Simulation summary

Compound	Space group	System	Functional	Remark	Added thermal resistivity at 300 K [m K/kW]
β-Si$_3$N$_4$	P6$_3$/m, #176	Ga at the Si position (Ga$_\text{Si}$), defects of charge -1 at 1×10²⁰ cm⁻³, no scattering by free electrons or holes, mean over crystal directions	HSE06 (partly with r2SCAN force constants) + T-matrix and Boltzmann transport	the same calculation in r2SCAN missed its lab check on dopants that give free carriers; the defect's scattering is probably a little low; this method makes the pure crystal's conductivity far too high	5.8